DFT results

r²SCAN+U predicts that Li3CoRh2O6 [C2/m] has a net moment of 0.00 μB per atom.

HSE06 predicts that cubic Sr2CuTaO6 [Fm-3m] has a calculated least direct gap of 2.54 eV.

r2SCAN gives tetragonal KBaNbMoO6 [I4122] a largest atomic moment of 0.76 μB, a magnetisation of 0.00 T, a size of the spin polarisation at Fermi level of 0.00 % and a lead of parallel spins over the best other order of -49 meV per magnetic atom.

r²SCAN+rVV10 gives the (20-1) surface plane of monoclinic Co4Pd [C2/c] a work function of 4.96 eV.

r2SCAN predicts that TiV [Pm-3m] has a calculated band gap of 0.00 eV.

r²SCAN+rVV10 gives hexagonal Sc2Be3C3 [P63/mmc] a net moment of 0.00 μB per atom.

r2SCAN gives Rb3Y2(AsO4)3 [C2] a bulk modulus of 60 GPa.

HSE06 gives LiMn2FeTe4 [I-42m] a calculated band gap of 1.32 eV.

r2SCAN gives monoclinic PdInF5 [P21/c] an energy of formation of -2.16 eV per atom.

r2SCAN predicts that orthorhombic FeNi5Ge3 [Pnma] has a net moment of 0.00 μB per atom.

r2SCAN gives orthorhombic ZrGe7 [Pmma] a volume of 21.2 Å³ per atom.

r²SCAN+rVV10 gives tetragonal SrMoAs2 [I-42d] a largest atomic moment of 1.47 μB, a magnetisation of 0.22 T, a size of the spin polarisation at Fermi level of 97 % and a lead of parallel spins over the best other order of 61 meV per magnetic atom.

r²SCAN+U gives Cu2BeO3 [P-4m2] a density of 5.59 g/cm³ and an energy above competing phases of 792 meV/atom.

r2SCAN gives monoclinic Ba2Ru2ZnSb4 [Pm] an energy of formation of -0.63 eV per atom.

r²SCAN+DMFT at 600 K with a fixed double counting predicts that YFeRu [Imma] (double counting: fixed, bands: r2scan, kelvin: 600) has a magnetic ions' share of the states at the poorer edge of the gap by DMFT, taken as 0 if there is no gap or a wide band sets it of 0.00 %.

r²SCANh gives monoclinic BaSr4Lu2Bi4O18 [P21] a calculated band gap of 1.38 eV.

r2SCAN predicts that MnPd4H [C222] has a bulk modulus of 160 GPa.

r2SCAN gives the (001) surface of Nb2V5MnSiB4 [P4/mcc] a surface energy of 3.03 J/m².

HSE06 predicts that orthorhombic Ni2PtO4 [Cmmm] has an energy of formation of -1.04 eV per atom.

r2SCAN gives the (11-24) surface plane of hexagonal LaGaAl [P63/mmc] a surface energy of 1.17 J/m².

r2SCAN predicts that the (320) surface plane of cubic sodium hexafluorophosphate [Fm-3m] has a surface energy of 0.21 J/m².

r²SCAN+U predicts that tetragonal CuNiO2 [I41/amd] has a density of 6.70 g/cm³ and an energy above competing phases of 39 meV/atom.

revTPSS gives L12 triiron aluminide a density of 6.89 g/cm³ and a states at Fermi level of 0.39 per eV per atom. In experiments on Fe3Al (DO3, Fm-3m), the density is 6.72 g/cm³ (listed for Cr-containing Fe3Al (about 5% Cr, minor Mo, Nb, Zr, B)).

r²SCAN+rVV10 gives hexagonal Nb4P3N [P-6m2] a net moment of 0.00 μB per atom.

r2SCAN predicts that cubic Ba2LaTaO6 [Fm-3m] has a bulk modulus of 136 GPa.

r²SCAN+rVV10 gives tetragonal MgIn2SnP4 [I-42m] a bulk modulus of 67 GPa.

r²SCAN+rVV10 predicts that monoclinic MgAuInS2 [P21/m] has a density of 6.45 g/cm³, an energy above competing phases of 45 meV/atom, a cohesive energy of 3.82 eV/atom and a states at Fermi level of 0.09 per eV per atom.

r²SCAN+U gives monoclinic CsTlFeCrVO5(PO4) [C2/m] a net moment of 0.00 μB per atom.

r2SCAN predicts that LaGaWO6 [P2/c] has a net moment of 0.00 μB per atom.

r2SCAN gives rhombohedral V2CS2 [R-3m] a bulk modulus of 57 GPa.

PBEsol predicts that orthorhombic Sc2Nb3Mn9Al [Imma] has a shear modulus of 68 GPa and a Young's modulus of 183 GPa.

r2SCAN predicts that orthorhombic HfAgSn2 [Pmma] has a density of 10.19 g/cm³, an energy above competing phases of 44 meV/atom, a cohesive energy of 4.09 eV/atom and a states at Fermi level of 0.30 per eV per atom.